First-principles data

crystal & space group & system & method & remark & result \\
\hline
MnFeAl & No. 129 & - & PBEsol+SOC & - & density of states within about 0.2 eV of the Fermi level 0.981 states/eV per atom; largest spin moment on one atom 1.722 μB; largest orbital moment on one atom, in size 0.037 μB \\
In2Ga2S3Se & No. 8 & two-dimensional (2D) nanosheet, 2-layer-thick film & EV93 & doubtful & ionization energy 5.8 eV \\